Computed values

Formula & Space group & Case & Functional & Distance from the Au atom to its nearest neighbour, P (charge -2) [Å] & Displacement of the Au atom from the lattice site (charge -2) [Å] \\
\hline
ordered In$_{0.5}$Al$_{0.5}$P & P-4m2 & Au atom occupying an In lattice site ($\mathrm{Au_{In}}$) & HSE & 2.45 & 0.02 \\